Q: What does r²SCAN+rVV10 give for Na2HPO3·5H2O (space group Pmn21, No. 31)?
A: The bulk modulus is 33 GPa.

Q: What does r2SCAN give for CaYPd5Si2 (space group P4/mmm, No. 123)?
A: The width of hyperbolic range is 0.00 eV and the mean interband ε2 from 800 to 2500 nm is 36.

Task: estimate the r²SCAN+rVV10 result for KTlHg2Cl8 (space group P-1, No. 2).
Answer: electrons per atom (filled shells, K 3p) 6.0, band centre from the valence band top (filled shells, K 3p) -11.19 eV, electrons per atom (filled shells, Tl 6s) 1.1, band centre from the valence band top (filled shells, Tl 6s) -5.79 eV, electrons per atom (filled shells, Tl 6p) 1.3 and electrons per atom (filled shells, Hg 5d) 9.9

Task: estimate the r2SCAN result for FeIr2 (space group Cmcm, No. 63) (remark: metallic, and in good metals electrons carry most of the heat).
Answer: bulk over shear modulus 2.26, longitudinal sound speed 4.99 km/s, transverse sound speed 2.63 km/s, mean sound speed 2.95 km/s, Debye temperature 368 K and minimum lattice thermal conductivity 1.0 W/(m K)